DFT results

## Re<sub>2</sub>AlB (space group Cmcm, #63)
time-dependent r²SCAN results
energy loss at the strongest EEL peak by time-dependent density functional theory: 25.4 eV

## LiAlS2 (space group R-3m)
time-dependent r²SCAN results
energy loss at the strongest EEL peak by time-dependent density functional theory: 19.4 eV

## NbRuPt<sub>4</sub>Si (space group P4/mmm, #123)
time-dependent LDA results
energy loss at the strongest EEL peak by time-dependent density functional theory: 27.2 eV

## GaAl3O6 (space group R3)
time-dependent LDA results
energy loss at the strongest EEL peak by time-dependent density functional theory: 24.8 eV

## GeSi<sub>4</sub>C<sub>5</sub> (space group I-4, #82)
time-dependent LDA results
energy loss at the strongest EEL peak by time-dependent density functional theory: 22.1 eV

## AlIrO4 (space group Cmmm)
time-dependent r²SCAN results
energy loss at the strongest EEL peak by time-dependent density functional theory: 29.5 eV

## gallium(I) tetrachloroaluminate (space group I4<sub>1</sub>/a, #88)
time-dependent LDA results
energy loss at the strongest EEL peak by time-dependent density functional theory: 19.5 eV

## ScTa<sub>4</sub>C<sub>5</sub> (space group I4/m, #87)
time-dependent LDA results
energy loss at the strongest EEL peak by time-dependent density functional theory: 24.4 eV